{"formula": "interfacial As in the Cu(111)/Si3N4(0001) coincidence interface (beta polymorph of Si3N4)", "case": "interfacial solute density of one atom per 0.50 nm², 9:1 surface cells in coincidence at 0°, Si3N4 side strained by -0.3% and -0.3%", "xc": "RPBE", "remark": "the same calculation in r2SCAN missed its lab check; an idealized interface, with no sites tried inside the Si3N4; the conductor would break within itself first; the fracture surfaces are metastable; holds only for this coverage, as the guest rebuilds the face; includes a transfer of charge that parted faces wouldn't have", "Rice-Wang change in the work of separation per solute atom (negative if embrittling) (solute on the Si3N4 fracture surface) [eV]": 0.23}
{"formula": "HfZrO4", "sg": "Pc, monoclinic", "case": "O–Ta defect pair (O_i–Ta_Hf), polar orthorhombic phase, Hf and Zr in alternate (001) planes, charge -1, atom: Hf with 8 O at 2.05 to 2.36 Å, 4.2 Å from the defect", "xc": "r2SCAN", "Bader charge of Hf (ground state) [e]": 2.67, "change in the Bader charge of Hf (from the perfect crystal) [e]": 0.01}